Simulation summary

## SiCl3CH3 on Si-terminated C54-TiSi2(111)
detailed balance with unit sticking on optB88-vdW//rev-vdW-DF2 results
remark: the same calculation in rev-vdW-DF2 missed its lab check on binding energies
log10 k_des (s⁻¹) at 200 °C: 11.4
log10 k_des (s⁻¹) at 300 °C: 12.1
log10 k_des (s⁻¹) at 400 °C: 12.6

## the reaction Al(CH3)2BrCl* → Al(CH3)BrCl* + CH3* on Al-terminated Al3Ta(110)
optB88-vdW//rev-vdW-DF2 results
remark: the same calculation in rev-vdW-DF2 missed its lab check; only an estimate, as no saddle converged
activation barrier relative to the adsorbed reactant: 0.98 eV

## MnP-type nickel monosilicide, V_Ni-mediated Cr_Ni diffusion, path: the lowest for long-range travel along one line
DFT (PBEsol) results
remark: not checked against measurements
migration energy: 2.30 eV

## adsorbed gold cluster of 4 atoms on the clean Ta-terminated θ-TaN(0001) surface, lowest form found, unreacted with the surface
DFT (PBEsol) results
remark: the same calculation in r2SCAN+rVV10 missed its lab check
E_b = [n E_adatom/slab − E_cluster/slab − (n − 1) E_slab]/n: -0.01 eV
E_(N−1) + E_1 − E_N (adsorbed clusters and isolated adatom): -0.02 eV
excess energy per atom relative to the bulk metal: -0.87 eV
cluster binding energy per atom with respect to atoms in vacuum (> 0 if bound): 4.60 eV
fragmentation energy into adsorbed clusters of 2 and 2 atoms: 0.03 eV

## ordered In0.125Al0.875N (Cm, No. 8), tungsten incorporated on the aluminum sublattice (WAl), an ordered alloy, on the 4b site with 4 N neighbours at a mean 1.90 Å
DFT (r2SCAN) results
remark: this charge state isn't settled
Bader charge of the W atom in charge state 0: 1.50 e
Bader charge of the W atom in charge state -1: 1.11 e

## pristine ruthenium (0001) substrate, C atom (bonded to H, O and C, and to 2 Ru of the surface) of intact adsorbed MeCHO, coverage 0.99 per nm²
r2SCAN ΔSCF on r2SCAN+rVV10 geometries results
remark: not checked against measurements; at best metastable, as a reacted form is lower
core-level C 1s binding-energy shift (relative to C bonded to H, O and C in gaseous MeCHO, after adding the adsorbate-free surface's work function): -3.41 eV
initial-state part of the C 1s shift (relative to C bonded to H, O and C in gaseous MeCHO, after adding the adsorbate-free surface's work function): 1.16 eV
final-state (screening) part of the C 1s shift (relative to C bonded to H, O and C in gaseous MeCHO, after adding the adsorbate-free surface's work function): -4.57 eV

## Al3Sc(111) surface (Al/Sc-terminated) containing one Sc_Al defect at a depth of 2.5 Å
rev-vdW-DF2 results
perpendicular height of scandium measured from the outermost atoms of the clean surface: -2.39 angstrom
off-site relaxation distance of scandium: 0.12 angstrom
distance between Sc and the closest Al atom: 2.88 angstrom
nearest Sc–Sc distance for the Sc atom: 2.95 angstrom
Bader net atomic charge Q(Sc): 1.03 e
maximal displacement magnitude among host atoms: 0.21 angstrom

## the second transition state in the aqueous cleavage of the Mo-O bond of MoO2(OH)-OMoO2OH (a cluster model of MoO3) by F⁻, 3 further explicit waters, etchant at 1 mol/L, a path on which the metal first binds the new group; at this point: Mo-O breaks
ωB97M-V/SMD//B3LYP-D4 results
remark: the vibrations don't confirm a saddle
IAO net charge q(Mo) of the central atom: 1.95 e
IAO charge on the leaving O: -0.78 e

## SiMe3(NMe2) adsorbed on bare α-quartz SiO2(0001), closed by siloxane bridges, coverage 0.70 per nm², intact
HSE06-D3//r2SCAN+rVV10 results
remark: not checked against measurements
E_ads (negative for stable adsorption): -0.62 eV

## SiMe3(NEt2) adsorbed on β-Si3N4(0001) with 6.0 NH2 and 6.0 NH per nm², coverage 0.67 per nm², intact
rev-vdW-DF2//r2SCAN+rVV10 results
remark: not checked against measurements
E_ads (negative for stable adsorption): -0.54 eV

## gaseous ozone (O3), O atom (bonded to 2 O), isolated molecule
RPBE ΔSCF on r2SCAN+rVV10 geometries results
binding energy E_b of the oxygen 1s level with respect to the vacuum level on a scale anchored to one measured peak: 547.03 eV
oxygen 1s core-electron binding energy shift (ΔCEBE) from O bonded to 2 H in gaseous H2O: 7.13 eV

## inverse spinel zinc orthostannate (P4_122, No. 91), interstitial aluminum atom (Al_i)
DD-RSH-CAM results
remark: the guest may have taken a host atom's site; this charge state isn't settled
Al–O nearest-neighbour bond length for charge +3: 1.87 angstrom